BiTaSe4 in P2/m, atomically thin sheet, 2L by PBE+D3(BJ) -> average nearest-neighbour interatomic distance 2.612 Å, distance between the outermost atomic planes 9.213 Å, average layer spacing d_avg 5.929 Å
wurtzite CdTe in P63mc, (10-10) surface, 7.9 Å film by DFT-r2SCAN -> average nearest-neighbour interatomic distance 2.769 Å, slab thickness between the outermost nuclei 5.918 Å, closest atom–atom distance 2.725 Å
TaNbN in P3m1, (11-20) surface, 4.6 Å film by DFT-PBEsol -> average nearest-neighbour interatomic distance 2.056 Å, slab thickness between the outermost nuclei 2.989 Å, closest atom–atom distance 2.004 Å
Sr2CuO3 in Immm, (010) facet, slab thickness = 7.8 Å by DFT-PBEsol -> average nearest-neighbour interatomic distance 2.081 Å, slab thickness between the outermost nuclei 6.240 Å, closest atom–atom distance 1.872 Å
AlGa2As3 in P3m1, (11-20) facet, slab thickness = 4.0 Å by DFT-r2SCAN -> average nearest-neighbour interatomic distance 2.388 Å, slab thickness between the outermost nuclei 2.478 Å, closest atom–atom distance 2.386 Å
VW3Si8 in Immm, (010) facet, slab thickness = 3.9 Å by DFT-PBE -> average nearest-neighbour interatomic distance 2.501 Å, slab thickness between the outermost nuclei 2.500 Å, closest atom–atom distance 2.431 Å
ZrMoN2 in P-6m2, (11-20) facet, slab thickness = 3.7 Å by DFT-PBE -> average nearest-neighbour interatomic distance 2.043 Å, slab thickness between the outermost nuclei 2.342 Å, closest atom–atom distance 2.034 Å
AlAs, (110) film, about 12 Å thick, with P for the outermost As by DFT-PBE -> average nearest-neighbour interatomic distance 2.419 Å, distance between the outermost atomic planes 10.27 Å, nearest-neighbour distance from a substitution site to the rest of the slab 2.370 Å
Pt3SSe5 in P31m, atomically thin sheet, 2L by PBE+D3(BJ) -> average nearest-neighbour interatomic distance 2.470 Å, distance between the outermost atomic planes 7.617 Å, average layer spacing d_avg 4.965 Å
NbWSe4 in Pmn21, atomically thin sheet, 2L by PBE+D3(BJ) -> average nearest-neighbour interatomic distance 2.569 Å, distance between the outermost atomic planes 9.938 Å, average layer spacing d_avg 6.171 Å
Al2CS in R3m, (11-20) facet, slab thickness = 6.8 Å by DFT-PBEsol -> average nearest-neighbour interatomic distance 1.946 Å, slab thickness between the outermost nuclei 5.774 Å, closest atom–atom distance 1.705 Å
Ga3Al2As4Sb in Imm2, (010) facet, slab thickness = 6.2 Å by DFT-PBE -> average nearest-neighbour interatomic distance 2.501 Å, slab thickness between the outermost nuclei 4.895 Å, closest atom–atom distance 2.465 Å